Calculated properties

PBEsol (partly with r2SCAN force constants) + T-matrix and Boltzmann transport run on 4H-CSi, La substitutional on Si (La_Si), orientation-averaged, quasicubic silicon position in the 4H lattice, uncharged, 1 unpaired e⁻, defect conc. 1 x 10^20 cm^-3 (remark: the same calculation in r2SCAN missed its lab check; leaves out scattering by the defect's spin or reorientation; from a small supercell, whose images affect the defect strongly; the force constants are rough; sensitive to a small gap between the defect's levels) finished: lattice thermal conductivity at room temperature with a boundary scattering length of 20 nm = 24.2 W/(m·K), lattice thermal conductivity at room temperature with a boundary scattering length of 100 nm = 50.3 W/(m·K), lattice thermal conductivity at room temperature with a boundary scattering length of 1000 nm = 75.9 W/(m·K)